formula, case, theory, remark, result
amorphous In-Zn-O with In:Zn = 5:1, "O atom (bonded to 4 In at 2.14 to 2.39 Å), melt-quench model no. 5, without defects", r²SCAN with semicore states, such values missed their lab check; a learned potential made the glass, oxygen-17 quadrupolar coupling C_Q 1.25 MHz
amorphous Ga-Zn-O with Ga:Zn = 1:2, "O atom (bonded to 1 Ga and 2 Zn; 2.88 Å from the defect) at interstitial H (charge -1; as H on metal; nearest metals Zn at 1.6 Å, Zn at 1.7 Å, Ga at 2.5 Å, Zn at 2.9 Å and Zn at 2.9 Å)", LAK on r²SCAN geometries, such values missed their lab check; a learned potential made the glass; usually not the lowest form at this charge; includes a lasting rearrangement of the glass, oxygen-17 quadrupolar coupling C_Q 4.30 MHz
amorphous In-Ga-Zn oxide (In:Ga:Zn = 1:3:6), "O atom (bonded to 4 Zn; 2.89 Å from the defect) at an O vacancy with one H 3.6 Å away (charge -1; as H on metal; the missing O was bonded to 4 Zn; the metals nearest to the vacant site are Zn at 1.6 Å, In at 1.6 Å, Zn at 1.9 Å, Zn at 3.3 Å and Zn at 3.5 Å)", LAK on r²SCAN geometries, "such values missed their lab check; a learned potential made the glass; metals trap two of the electrons, and in HSE06 such forms are almost never as stable as charge +1", oxygen-17 quadrupolar coupling C_Q 2.05 MHz
amorphous In-Ga-O with In:Ga = 1:5, "O atom (bonded to 1 In and 2 Ga; 3.86 Å from the defect) at an O vacancy holding two H (charge 0; as two H on metals; the missing O was bonded to 1 In and 2 Ga; nearest metals Ga at 2.0 Å, In at 2.0 Å, Ga at 2.4 Å, Ga at 3.0 Å and Ga at 3.2 Å)", LAK on r²SCAN geometries, such values missed their lab check; a learned potential made the glass, oxygen-17 quadrupolar coupling C_Q 5.19 MHz
amorphous In-Zn-O with In:Zn = 1:2, "O atom (bonded to 2 In and 2 Zn; 3.29 Å from the defect) at interstitial H (charge -1; as H on metal; nearest metals Zn at 1.6 Å, In at 1.8 Å, Zn at 2.3 Å, Zn at 3.3 Å and In at 3.4 Å)", LAK on r²SCAN geometries, such values missed their lab check; a learned potential made the glass; usually not the lowest form at this charge, oxygen-17 quadrupolar coupling C_Q -1.03 MHz
a-InGaZnO (In:Ga:Zn = 3:1:1), "O atom (bonded to 1 In, 1 Ga and 2 Zn; to 1 In, 1 Ga and 1 Zn without the defect; 3.18 Å from the defect) at interstitial H (charge +1; as a hydroxyl; nearest metals Ga at 2.4 Å, In at 2.6 Å, In at 2.7 Å, Zn at 2.8 Å and In at 3.0 Å)", HSE06 on r²SCAN geometries, such values missed their lab check; a learned potential made the glass, oxygen-17 quadrupolar coupling C_Q -4.07 MHz
amorphous Ga2O3, "O atom (bonded to 3 Ga; 2.65 Å from the defect) at an O vacancy holding one H (charge -1; as H on metal; the missing O was bonded to 3 Ga; nearest metals Ga at 1.6 Å, Ga at 1.9 Å, Ga at 2.1 Å, Ga at 3.2 Å and Ga at 3.4 Å)", LAK on r²SCAN geometries, such values missed their lab check; a learned potential made the glass; metals trap two of the electrons, oxygen-17 quadrupolar coupling C_Q 4.83 MHz
amorphous In-Ga-O with In:Ga = 3:1, "O atom (bonded to 2 In and 1 Ga at 1.86 to 2.18 Å), melt-quench model no. 8, without defects", r²SCAN with semicore states, such values missed their lab check; a learned potential made the glass, oxygen-17 quadrupolar coupling C_Q 4.02 MHz
amorphous In-Ga oxide (In:Ga = 1:2), "O atom (bonded to 2 In and 2 Ga; 3.41 Å from the defect) at an O vacancy (charge +2; the missing O was bonded to 1 In and 2 Ga; nearest metals Ga at 2.1 Å, Ga at 2.4 Å, Ga at 2.8 Å, In at 3.2 Å and Ga at 3.4 Å)", HSE06 on r²SCAN geometries, such values missed their lab check; a learned potential made the glass; includes a lasting rearrangement of the glass, oxygen-17 quadrupolar coupling C_Q -3.31 MHz
amorphous Ga-Zn oxide (Ga:Zn = 5:1), "O atom (bonded to 3 Ga; 2.51 Å from the defect) at interstitial H (charge -1; as a hydroxyl; nearest metals Ga at 2.5 Å, Zn at 2.6 Å, Ga at 2.7 Å, Zn at 2.8 Å and Ga at 3.0 Å)", HSE06 on r²SCAN geometries, such values missed their lab check; a learned potential made the glass; metals trap two of the electrons, oxygen-17 quadrupolar coupling C_Q 6.46 MHz
amorphous In2O3, "O atom (bonded to 4 In; 3.91 Å from the defect) at interstitial H (charge +1; as a hydroxyl; nearest metals In at 2.4 Å, In at 2.4 Å, In at 2.5 Å, In at 2.7 Å and In at 3.5 Å)", HSE06 on r²SCAN geometries, such values missed their lab check; a learned potential made the glass; the structure isn't a minimum in HSE06, oxygen-17 quadrupolar coupling C_Q -1.59 MHz
amorphous In-Ga-Zn oxide (In:Ga:Zn = 3:2:1), "O atom (bonded to 3 In and 1 Zn; to 4 In and 1 Zn without the defect; 3.11 Å from the defect) at an O vacancy holding two H (charge +2; as one H on metal and a hydroxyl; the missing O was bonded to 2 In, 1 Ga and 1 Zn; nearest metals Zn at 1.8 Å, Ga at 1.9 Å, In at 2.8 Å, In at 2.8 Å and In at 3.2 Å)", HSE06 on r²SCAN geometries, such values missed their lab check; a learned potential made the glass, oxygen-17 quadrupolar coupling C_Q -1.99 MHz
amorphous In-Ga-Zn oxide (In:Ga:Zn = 5:1:3), "O atom (bonded to 3 In and 1 Zn at 2.00 to 2.42 Å), defect-free, quenched sample 6", LAK on r²SCAN geometries, such values missed their lab check; a learned potential made the glass, oxygen-17 quadrupolar coupling C_Q 2.53 MHz
a-InGaZnO (In:Ga:Zn = 1:1:2), "O atom (bonded to 2 In and 2 Zn at 2.06 to 2.33 Å), melt-quench model no. 7, without defects", LAK on r²SCAN geometries, such values missed their lab check; a learned potential made the glass, oxygen-17 quadrupolar coupling C_Q -2.00 MHz
a-InGaZnO (In:Ga:Zn = 10:1:1), "O atom (bonded to 3 In; 3.32 Å from the defect) at an O vacancy with one H 3.1 Å away (charge -1; as H on metal; the missing O was bonded to 4 In; the metals nearest to the vacant site are In at 1.7 Å, In at 1.9 Å, In at 2.2 Å, In at 3.1 Å and In at 3.7 Å)", HSE06 on r²SCAN geometries, "such values missed their lab check; a learned potential made the glass; it may ionize in a larger cell; metals trap two of the electrons, and in HSE06 such forms are almost never as stable as charge +1", oxygen-17 quadrupolar coupling C_Q 5.32 MHz
a-InGaZnO (In:Ga:Zn = 1:2:1), "O atom (bonded to 3 Ga; 2.05 Å from the defect) at an O vacancy (charge 0; the missing O was bonded to 1 In and 3 Ga; nearest metals Ga at 1.4 Å, In at 2.0 Å, Ga at 2.3 Å, Ga at 2.6 Å and Ga at 3.5 Å)", LAK on r²SCAN geometries, such values missed their lab check; a learned potential made the glass, oxygen-17 quadrupolar coupling C_Q 5.43 MHz
amorphous In-Zn oxide (In:Zn = 1:1), "O atom (bonded to 3 In; to 4 In without the defect; 3.93 Å from the defect) at interstitial H (charge -1; as H on metal; nearest metals In at 1.9 Å, In at 2.0 Å, In at 2.6 Å, In at 3.2 Å and In at 3.5 Å)", r2SCAN, such values missed their lab check; a learned potential made the glass; usually not the lowest form at this charge, oxygen-17 quadrupolar coupling C_Q 3.23 MHz; asymmetry parameter of the nuclear quadrupole interaction 0.71
a-InGaZnO (In:Ga:Zn = 1:3:2), "O atom (bonded to 1 In, 1 Ga and 2 Zn at 1.86 to 2.27 Å), melt-quench model no. 8, without defects", LAK on r²SCAN geometries, such values missed their lab check; a learned potential made the glass, oxygen-17 quadrupolar coupling C_Q 2.20 MHz
a-InGaZnO (In:Ga:Zn = 2:1:2), "O atom (bonded to 2 In, 1 Ga and 1 Zn; 3.18 Å from the defect) at interstitial H (charge -1; as H on metal; nearest metals Zn at 1.7 Å, Ga at 2.0 Å, Zn at 2.0 Å, Ga at 3.1 Å and Zn at 3.2 Å)", HSE06 on r²SCAN geometries, such values missed their lab check; a learned potential made the glass; usually not the lowest form at this charge, oxygen-17 quadrupolar coupling C_Q 3.72 MHz
amorphous In-Ga-O with In:Ga = 2:1, "O atom (bonded to 3 In and 1 Ga at 1.91 to 2.46 Å), melt-quench model no. 4, without defects", r²SCAN with semicore states, "such values missed their lab check; a learned potential made the glass; the sign means little, as η is near 1", oxygen-17 quadrupolar coupling C_Q -2.27 MHz
amorphous Ga-Zn-O with Ga:Zn = 1:1, "O atom (bonded to 3 Ga at 1.89 to 1.94 Å), melt-quench model no. 8, without defects", LAK on r²SCAN geometries, such values missed their lab check; a learned potential made the glass, oxygen-17 quadrupolar coupling C_Q 5.89 MHz
amorphous Ga-Zn-O with Ga:Zn = 1:5, "O atom (neighbours Zn at 1.92 Å (which has 3 O), Zn at 1.92 Å (5 O), Zn at 1.95 Å (4 O), Zn at 1.96 Å (3 O); 2.53 Å from the defect) at an O vacancy holding one H (charge -1; as H on metal; the missing O was bonded to 4 Zn; nearest metals Zn at 1.6 Å, Zn at 1.7 Å, Zn at 1.7 Å, Zn at 2.2 Å and Zn at 3.5 Å)", LAK on r²SCAN geometries, "such values missed their lab check; a learned potential made the glass; metals trap two of the electrons, and in HSE06 such forms are almost never as stable as charge +1", oxygen-17 quadrupolar coupling C_Q -1.35 MHz; asymmetry parameter of the nuclear quadrupole interaction 0.47
a-InGaZnO (In:Ga:Zn = 3:1:2), "O atom (bonded to 2 In and 2 Zn; 3.25 Å from the defect) at an O vacancy (charge 0; the missing O was bonded to 3 In and 1 Ga; nearest metals In at 1.5 Å, Ga at 1.8 Å, In at 2.3 Å, In at 2.4 Å and Zn at 3.0 Å)", LAK on r²SCAN geometries, such values missed their lab check; a learned potential made the glass; it may ionize in a larger cell, oxygen-17 quadrupolar coupling C_Q 1.43 MHz
a-InGaZnO (In:Ga:Zn = 1:4:1), "O atom (bonded to 2 Ga and 1 Zn; to 2 Ga and 2 Zn without the defect; 2.75 Å from the defect) at an O vacancy holding two H (charge +2; as one H on metal and a hydroxyl; the missing O was bonded to 1 In, 1 Ga and 2 Zn; nearest metals Zn at 1.9 Å, Zn at 2.0 Å, Ga at 2.2 Å, In at 2.4 Å and Ga at 3.5 Å)", HSE06 on r²SCAN geometries, such values missed their lab check; a learned potential made the glass; the structure isn't a minimum in HSE06, oxygen-17 quadrupolar coupling C_Q 4.90 MHz